When a surface Mg atom (bonded to 5 O, and to Cl of the adsorbate; 0.1 Å above the adsorbate-free surface's top heavy atom; one of 4 alike) beside intact adsorbed TaCl5 on bare (100) face of MgO (coverage 0.71 × 10¹⁴ cm⁻²) is calculated with r2SCAN ΔSCF on r2SCAN+rVV10 geometries (remark: its lab check passed, but had no case like this; its calibration, in a metal, may not carry over; a bond of the surface opens), the Mg 2p3/2 binding energy (referenced to the vacuum level of the adsorbate-free surface, calibrated to one measured line) is 53.98 eV.